Calculated properties

hydroxylated monoclinic HfO2(001), with 7.6 bridging OH per nm², surface O atom (bonded to H, O and Hf; accepting an H bond from O; 0.8 Å above the adsorbate-free surface's top heavy atom) beside reacted XeF2 (split into Xe (with no bond to the surface) and 2 × F (on Hf)), coverage 0.95 per nm² by PBEsol ΔSCF on r2SCAN+rVV10 geometries (remark: its lab check passed, but had no case like this; other products may be lower; less sure, as electrons probably drifted into a level that the hole pulls down) → core-level O 1s binding energy (from the vacuum level of the adsorbate-free surface, calibrated to one measured line) 539.72 eV, core-level O 1s binding-energy shift (relative to the substrate's own line) 4.31 eV
monoclinic ZrO2(-111) hydroxylated to 4.5 bridged OH groups/nm², surface O atom (bonded to Zr, and to S of the adsorbate; accepting an H bond from Cl; 0.4 Å above the adsorbate-free surface's top heavy atom) beside reacted SOCl2 (split into OS (on O and Zr), HCl (with H from the slab, on Zr) and Cl (on Zr)), areal coverage of 0.75 per square nanometer by PBEsol ΔSCF on r2SCAN+rVV10 geometries (remark: its lab check passed, but had no case like this; other products may be lower) → core-level O 1s binding energy (from the vacuum level of the adsorbate-free surface, calibrated to one measured line) 536.68 eV, core-level O 1s binding-energy shift (relative to the substrate's own line) 1.85 eV
TMS-functionalized α-cristobalite SiO2(101) with 2.4 O-TMS and 2.4 OH per nm², surface O atom (bonded to H and Si, and to Ga of the adsorbate; 3.3 Å below the adsorbate-free surface's top heavy atom) beside intact adsorbed GaCl3, areal coverage of 0.61 per square nanometer by PBEsol ΔSCF on r2SCAN+rVV10 geometries (remark: its lab check passed, but had no case like this; one of several forms of this termination) → core-level O 1s binding energy (from the vacuum level of the adsorbate-free surface, calibrated to one measured line) 539.10 eV, core-level O 1s binding-energy shift (relative to the substrate's own line) 1.88 eV
hydroxylated alpha-phase Al2O3 (0001) with 15.3 × 10¹⁴ bridging OH groups per cm², O atom (in a molecule with no bond to the surface; bonded to C and Si; one of 3 alike) of intact adsorbed (3-aminopropyl)triethoxysilane, areal coverage of 0.73 per square nanometer by r2SCAN ΔSCF on r2SCAN+rVV10 geometries (remark: its lab check passed, but had no case like this) → core-level O 1s binding energy (from the vacuum level of the adsorbate-free surface, calibrated to one measured line) 537.20 eV, core-level O 1s binding-energy shift (relative to the substrate's own line) 2.96 eV, initial-state part of the O 1s shift (relative to the substrate's own line) 2.26 eV, final-state (screening) part of the O 1s shift (relative to the substrate's own line) 0.70 eV